First-principles data

| formula | space group | case | method | remark | result |
|---|---|---|---|---|---|
| ScTeI | - | S substituting for Te in a sheet, 1 in 12 | r2SCAN+rVV10 | doubtful | EA 4.39 eV |
| BaRuP | P4/nmm, tetragonal | (100) surface, film thickness 8.1 Å | GGA-PBEsol | - | mean density of states in a window of roughly ±0.2 eV centred on EF 0.686 states/eV per atom |
| ScNi4Cu | F-43m, cubic | neutral Cu vacancy defect, 24-atom supercell, elemental reference states | PET-OMAD-S (machine-learned potential) | - | defect formation enthalpy ΔHf 1.56 eV |
| HfTiSSe3 | Pm, monoclinic | - | r2SCAN+D3(BJ) | - | a 6.054 Å; cell parameter along the b axis 3.619 Å; c-axis length 6.265 Å; volumetric mass density 5.992 g cm⁻³; mean nearest-neighbor separation 2.520 Å; conventional unit cell angle β 90.08 degrees |